Calculated properties

Within DFT-r2SCAN, the (211) surface of tetragonal LiBC (I41md, no. 109) is found to have a surface energy per unit area of 1.04 J/m2.

The (100) surface of monoclinic K2PbSnBr2Cl4 (P21/c, no. 14) was studied in r2SCAN+rVV10, where its surface energy per unit area equals 0.20 J/m2.

The (100) surface of cubic KBiSe2 (Fd-3m, no. 227) was studied in r2SCAN+rVV10, where its surface energy per unit area equals 0.30 J/m2.

Within DFT (LDA), the (111) surface of tetragonal ZrNi4Ge2 (P42/mnm, no. 136) (spin polarisation off) is found to have a surface energy per unit area of 2.23 J/m2.

The (110) surface of cubic LaMn3Ti4O12 (Im-3, no. 204) was studied in DFT-r2SCAN, where its surface energy per unit area equals 1.34 J/m2.

The (104) surface of tetragonal TiFeCo2 (P4/mmm, no. 123) was studied in DFT-r2SCAN, where its surface energy per unit area equals 2.46 J/m2.

Within DFT-r2SCAN, the (101) surface of orthorhombic SrCo2O4 (Pnma, no. 62) (spin polarisation off) is found to have a surface energy per unit area of 1.84 J/m2.

The (310) surface of CsCl-type SnTe was studied in r2SCAN+rVV10 (remark: perhaps lowered by a distortion), where its surface energy per unit area equals 0.16 J/m2.

The (11-2) surface of monoclinic Cd6ZnSb2Te4 (C2, no. 5) was studied in r2SCAN+rVV10 (remark: perhaps lowered by a distortion), where its surface energy per unit area equals 0.47 J/m2.

Within r2SCAN+rVV10, the (02-21) surface of rhombohedral Pt2AsP3 (R-3, no. 148) (remark: may be polar) is found to have a surface energy per unit area of 2.06 J/m2.

The (100) surface of tetragonal Zn26PtO27 (I4/mmm, no. 139) was studied in DFT-r2SCAN, where its surface energy per unit area equals 1.00 J/m2.

Within DFT-r2SCAN, the (10-14) surface of rhombohedral TlBa2TaO6 (R-3, no. 148) is found to have a surface energy per unit area of 1.10 J/m2.